Calculated properties

HSE06 ΔSCF on r²SCAN geometries run on amorphous InGaZnO4, O atom (neighbours Ga at 1.84 Å (which has 4 O), Zn at 1.95 Å (4 O), In at 2.09 Å (5 O); 2.58 Å from the defect) at an O vacancy holding one H (charge +1; as H on metal; the missing O was bonded to 1 In, 1 Ga and 1 Zn; nearest metals Zn at 2.0 Å, Ga at 2.0 Å, In at 2.5 Å, Ga at 2.7 Å and Ga at 3.1 Å) (remark: not checked against measurements; a learned potential made the glass; without the cell's charged background, about 0.2 eV higher per unit of positive charge) finished: core-level O 1s binding-energy shift (relative to its element's mean in the defect-free film) = 0.46 eV